{"formula": "monoclinic HfO2", "sg": "P21/c", "case": "As on Hf's site, net spin 1 μB at charge 0 and 0 μB at charge -1", "xc": "DFT (r2SCAN)", "remark": "one charge is never the lowest (negative U); the host also self-traps holes; such barriers missed their lab check, and real ones can be far lower", "Marcus barrier for valence-band hole capture by the -1 charge state [eV]": 0.02}
{"formula": "diamond cubic Si", "sg": "Fd-3m", "case": "Au on Si's site next to In on Si's site, net spin 1 μB at charge +1 and 2 μB at charge 0", "xc": "DFT (r2SCAN)", "remark": "the spin is unsure; other motions may carry the capture; depends on the cell's size; such barriers missed their lab check, and real ones can be far lower", "Marcus barrier for valence-band hole capture by the 0 charge state [eV]": 0.07}